Calculated properties

Task: estimate the DFT-r2SCAN result for the polar Pca2₁ phase of Hf0.5Zr0.5O2 with 6.25 cat.% K and compensating vacancies on 4.69% of O sites (0 GPa, Hf15Zr15K2O61 quasirandom supercell, single configuration) (remark: a more distorted form of the stress-free polar phase is lower).
Answer: mean static dielectric constant at fixed strain 22.9, static dielectric constant along the long a axis at fixed strain 20.7, static relative permittivity ε_r along the b axis at constant strain 23.5 and static dielectric constant along the polar c axis at fixed strain 24.5

Task: estimate the DFT-PBEsol result for polar o-HfO2 co-doped on the cation sublattice with Sc (9.38%) and V (9.38%) (0 GPa, Hf26Sc3V3O64 quasirandom supercell, single configuration).
Answer: mean static dielectric constant at fixed strain 30.0, static dielectric constant along the long a axis at fixed strain 26.1, static relative permittivity ε_r along the b axis at constant strain 32.4 and static dielectric constant along the polar c axis at fixed strain 31.3

Q: What does DFT-HSE06 give for tetragonal (P42/nmc) Hf0.5Zr0.5O2 with Sc on 3.12% of the cation sites and F on 1.56% of the anion sites (stress-free, one quasi-random Zr16Hf15ScO63F cell) (remark: the same calculation in r2SCAN+rVV10 missed its lab check; functionals disagree widely)?
A: The mean static dielectric constant at fixed strain is 69.4, the ε_min^S (static, smallest principal value) is 18.0, the intermediate principal low-frequency dielectric constant at constant strain, ionic plus electronic is 82.1 and the largest principal static relative permittivity ε^S is 108.0.

Q: What does DFT-PBEsol give for polar orthorhombic (Pca21) HfO2 with La on 6.25% of the cation sites and compensating vacancies on 1.56% of the O sites ((001) film at 0% biaxial strain, one quasi-random Hf30La2O63 cell) (remark: not checked against measurements)?
A: The mean static dielectric constant at fixed strain is 23.3, the low-frequency dielectric constant along the growth direction at constant strain is 24.0, the mean electronic dielectric constant is 5.11, the static dielectric constant along the long a axis at fixed strain is 20.9, the static relative permittivity ε_r along the b axis at constant strain is 25.0 and the static dielectric constant along the polar c axis at fixed strain is 24.0.

Task: estimate the r²SCAN+rVV10 result for lanthanum- and gadolinium-doped Pca2_1 Hf0.5Zr0.5O2 with the two dopants on 6.25% and 6.25% of the cation sites respectively and 3.12% of the O sites vacant for charge compensation (0 GPa, Hf14Zr14La2Gd2O62 quasirandom supercell, single configuration).
Answer: mean static dielectric constant at fixed strain 24.2, static dielectric constant along the long a axis at fixed strain 21.3, static relative permittivity ε_r along the b axis at constant strain 24.8 and static dielectric constant along the polar c axis at fixed strain 26.6

Q: What does DFT (LDA) give for the anatase polymorph of TiO2 doped substitutionally with 1 Zn (for Ti) and interstitially with 2 H per 16 formula units (lowest-energy config. found, stress = 0, SG P1, ideal anatase axes, a ≤ b, single domain, const. strain, T = 0 K) (remark: the same calculation in r2SCAN+rVV10 missed its lab check)?
A: The isotropic average of the static dielectric tensor is 40.5, the ε_s along a is 47.2, the zero-frequency dielectric constant for E ∥ b is 49.7 and the c-axis static dielectric constant is 24.7.

Task: estimate the r²SCAN+rVV10 with PBEsol's Born charges and ε∞ result for Na/Ta co-doped SrTiO3 perovskite (1 Na replacing Sr and 1 Ta replacing Ti per 8 f.u.) (1 SQS, σ = 0, Cm, a_pc ≤ b_pc ≤ c_pc, monodomain, 0 K, clamped lattice) (remark: this method missed its lab check; a very soft mode makes the permittivity uncertain along one axis; the cell is polar, so this may be a frozen ferroelectric's response; omits the quantum motion that keeps real SrTiO3 non-polar).
Answer: isotropic average of the static dielectric tensor 126, ε_s along a 117, zero-frequency dielectric constant for E ∥ b 131 and c-axis static dielectric constant 131

Task: estimate the DFT (LDA) result for Eu-doped monoclinic HfO2 (P21/c) with Eu on 18.8% of cation sites and charge-compensating vacancies on 4.69% of O sites (0 GPa, Hf26Eu6O61 quasirandom supercell, single configuration).
Answer: mean static dielectric constant at fixed strain 17.1, ε_min^S (static, smallest principal value) 15.2, intermediate principal low-frequency dielectric constant at constant strain, ionic plus electronic 17.7 and largest principal static relative permittivity ε^S 18.6